DFT results

Formula & Symmetry & Case & Theory & Remark & Result & experiment \\
\hline
BaGa2B2O7 & R32 & on the lattice of SrGa2B2O7 & r²SCAN+D4 & - & calculated smallest direct gap 4.866 eV & - \\
C49 titanium disilicide & Cmcm & biaxially strained by -2% in the (100) plane & SevenNet-0 (machine-learned potential) & - & energy relative to the unstrained cell 5.868 meV/atom; mean in-plane stress, positive in tension -3.280 GPa & - \\
monoclinic ZnSbAs$_2$ & Cm & - & PBEsol & - & resistivity at 300 K 31 μΩ cm & - \\
monoclinic RbLiZn$_3$O$_4$ & Cm & - & HSE06 & - & density 5.098 g/cm³; mean distance to the nearest neighbour 2.049 Å; lattice constant a 11.62 Å; lattice constant b 3.377 Å; lattice constant c 8.206 Å; β of the conventional cell 134.5 ° & - \\
rhombohedral GeSiC$_2$ & R3m & - & PBEsol on HSE06 bands with spin–orbit coupling & doubtful & electron mobility at 300 K (mean over directions) 880.1 cm²/(V s); electron mobility at 300 K (in the basal plane) 778.9 cm²/(V s); electron mobility at 300 K (along c) 1083 cm²/(V s); hole mobility at 300 K (mean over directions) 325.2 cm²/(V s); hole mobility at 300 K (in the basal plane) 462.0 cm²/(V s); hole mobility at 300 K (along c) 51.76 cm²/(V s) & - \\
monoclinic ZnIn$_2$S$_2$Se$_2$ & C2 & - & PBEsol & - & bulk modulus 35 GPa & - \\
GaAlB3N5 & R3m & at 20 GPa & HSE06 & - & calculated band gap 3.4 eV & - \\
tetragonal Co$_4$Al$_3$Si & P4/mmm & - & PET-OMat-S (machine-learned potential) & - & volume 11 Å³ per atom & - \\
MgHgSn2As3P & P1 & +0.75% biaxial strain in the (001) plane & PET-OMat-S (machine-learned potential) & - & energy relative to the unstrained cell 0.636 meV/atom; mean in-plane stress, positive in tension 0.467 GPa & - \\
trigonal NbSi$_5$C$_4$Ge$_2$ & P3m1 & - & r2SCAN & - & density of states within about 0.4 eV of the Fermi level 0.273 states/eV per atom & - \\
LaYO3 & C2/m & - & optB88-vdW & - & volume 15 Å³ per atom & - \\
AlB2N3 & Imm2 & at 4 GPa & PET-OMAD-S (machine-learned potential) & - & mean lattice thermal conductivity at 300 K 144.1 W/(m K); mean lattice thermal conductivity at 300 K with a single isotope of each element 152.1 W/(m K) & - \\
LaLuZrGa2 & F222 & - & OFR2 & - & density of states within about 0.4 eV of the Fermi level 1.019 states/eV per atom & - \\
tetragonal K$_2$SrIn & P4/mmm & - & PBEsol & - & resistivity times mean free path, ρλ (along c) 22.29 10⁻¹⁶ Ω m² & - \\
ZnTe & R3m & - & r2SCAN & - & density 5.605 g/cm³; mean distance to the nearest neighbour 2.646 Å; lattice constant a 4.317 Å; lattice constant c 31.88 Å; mean distance from the Te site to its 4 nearest neighbours 2.648 Å & ZnTe (zincblende, F-43m): density 5.636 g/cm³ \\
orthorhombic TaNb & Cmme & - & PET-OMat-S (machine-learned potential) & - & formation energy 0.0 eV per atom & - \\